Calculated properties

zinc gallium oxide (Zn11Ga2O14) (#160), spin polarisation off; r²SCAN+U; volume: 11.5 Å³ per atom